Computed values

At the HSE06 hybrid DFT level, nitrogen substituting for oxygen in amorphous Ga$_2$O$_3$ (mean over 6 sites with 4 Ga around the defect's anion, Fermi level at the conduction band minimum, against ½N2 and ½O2) (remark: a learned potential made the glass; not checked against measurements, and a related check on crystals missed) shows an E^f (q = -1) of 3.16 eV.